[r2SCAN] Hf₃BN₂ in Cmcm, orthorhombic: bulk resistivity at room temperature = 27.9 uOhm cm
[MPB, on r²SCAN with the gap of HSE06] BiAl(BO₃)₂ in C2, monoclinic: short-wavelength limit of anomalous group-velocity dispersion in a waveguide = 687 nm
[r2SCAN] Na3Mg2SbS6 in C2/m, (111) surface: γ_surf = 0.55 J/m^2
[Boltzmann equation in r²SCAN, with Bi's mass set to 27] mullite-type Bi₂Al₄O₉, temperature: 300, mass of: Bi, mass: 27.0: orientation-averaged phonon thermal conductivity at 300 K from the Boltzmann transport equation using r²SCAN and a modified mass for one element = 11.39 W/(m·K), largest eigenvalue of κ_lat (r2SCAN, phonon BTE, T = 300 K, one element's mass altered) = 13.19 W/(m·K), r2SCAN BTE phonon thermal conductivity κph in the direction of poorest heat conduction at 300 K, with one element assigned a different mass = 9.34 W/(m·K), ratio of κph along the most conductive direction to that along the least conductive at 300 K with one element assigned a different mass (Boltzmann transport, r²SCAN meta-GGA) = 1.41, orientationally averaged lattice thermal conductivity κl at 300 K with monoisotopic elements and mass substitution on one species (Peierls–Boltzmann equation, r2SCAN) = 11.49 W/(m·K), mean fractional linewidth ⟨Γ/ω⟩ at T = 300 K from the phonon BTE (r2SCAN, one element assigned a different mass) = 1.06 %
[r²SCAN+rVV10] ScSeS in C2/m, monoclinic: B0 = 74 GPa
[r²SCAN+rVV10] TiGaGe in Cmcm, orthorhombic: mass per unit volume = 6.73 g/cm3, decomposition energy (negative if stable) = 15 meV per atom, E_coh = 4.49 eV/atom, electronic density of states at the Fermi level N(EF) = 0.50 per eV per atom
[r2SCAN] WC-type VN in P6̄m2, hexagonal: modulus of elasticity in shear = 279 GPa, E = 664 GPa [measured: VN (NaCl type, Fm-3m): shear modulus 142 GPa, Young's modulus 357 GPa]
[r2SCAN] LaTaN3 in C2/m, (100) surface: vacuum work function = 2.87 eV